Simulation summary

## bare Ru(0001) slab, TiCl4 adsorbed on a full inhibitor layer of (dimethylamino)trimethylsilane (bound by SiMe3(NMe2) → SiC5H14N* + ½ H2; 1.9 per nm²), less one molecule per cell,, 1.57 nm² supercell
optB88-vdW//r2SCAN+rVV10 results
remark: not checked against measurements
molecular adsorption energy (negative if bound): -3.15 eV

## bare W(110) slab, HfCl4 adsorbed on a full inhibitor layer of acetic acid (bound by AcOH → C2H3O2* + ½ H2; 7.4 per nm²), 1.48 nm² supercell
r2SCAN+rVV10 results
remark: not checked against measurements
molecular adsorption energy (negative if bound): -1.03 eV

## amorphous SiO2 with 4.1 OH per nm², bis(cyclopentadienyl)dimethylhafnium adsorbed on a full inhibitor layer of acetic acid (bound by AcOH + OH* → C2H3O2* + H2O; 3.4 per nm²), less one molecule per cell,, 1.45 nm² cell
optB88-vdW//r2SCAN+rVV10 results
remark: not checked against measurements; one patch of a glass that a learned potential made; the slab has a lower form
molecular adsorption energy (negative if bound): -1.02 eV

## bare TiN(100), MoO2Cl2 adsorbed on a full inhibitor layer of butylphosphonic acid (bound by BuPO3H2 → PC4H10O3* + ½ H2; 5.6 per nm²), 1.78 nm² cell
r2SCAN+rVV10 results
remark: not checked against measurements
molecular adsorption energy (negative if bound): -0.52 eV

## bare Cu(111) slab, 3-hexyne adsorbed, 0.88 nm² supercell
rev-vdW-DF2//r2SCAN+rVV10 results
remark: this method missed its lab check on desorption
molecular adsorption energy (negative if bound): -1.41 eV

## amorphous Ta2O5 with 4.7 OH per 100 Å² of surface, HfCl4 adsorbed on a full inhibitor layer of trimethoxy(propyl)silane (bound by Si(nPr)(OMe)3 + H* → SiC5H13O2* + CH4O; 1.6 per nm²), 1.27 nm² supercell
optB88-vdW//r2SCAN+rVV10 results
remark: not checked against measurements; one patch of a glass that a learned potential made; the slab has a lower form
molecular adsorption energy (negative if bound): -1.49 eV

## a-Si3N4 surface bearing 4.3 NH2 groups and 4.3 NH groups per nm², tricarbonyl(trimethylenemethane)ruthenium adsorbed on a full inhibitor layer of benzoic acid (bound by PhCOOH + NH2* → C7H5O2* + NH3; 4.3 per nm²), 1.16 nm² supercell
r2SCAN+rVV10 results
remark: not checked against measurements; one patch of a glass that a learned potential made; the slab has a lower form
molecular adsorption energy (negative if bound): -0.49 eV

## amorphous Al2O3 with 7.2 OH per nm², trimethylaluminium adsorbed on a full inhibitor layer of (dimethylamino)trimethylsilane (bound by SiMe3(NMe2) + H* → SiC3H9* + C2H7N; 2.7 per nm²), less one molecule per cell,, 1.11 nm² cell
rev-vdW-DF2//r2SCAN+rVV10 results
remark: not checked against measurements; one patch of a glass that a learned potential made; the slab has a lower form
molecular adsorption energy (negative if bound): -1.58 eV

## bare Mo(110) slab, GaCl3 adsorbed on a full inhibitor layer of aniline (bound by aniline → C6H6N* + ½ H2; 2.6 per nm²), less one molecule per cell,, 1.54 nm² supercell
rev-vdW-DF2//r2SCAN+rVV10 results
remark: not checked against measurements
molecular adsorption energy (negative if bound): -1.52 eV